When RbIn5S8 (space group C2/m) is calculated with r²SCAN, the Rb 4p orbital occupancy per atom is 6.0, the mean energy of the filled rubidium 4p states measured from the valence band edge is -10.28 eV, the In 5s orbital occupancy per atom is 0.9, the mean energy of the filled indium 5s states measured from the valence band edge is -5.55 eV, the In 5p orbital occupancy per atom is 1.5 and the S 3p orbital occupancy per atom is 4.7.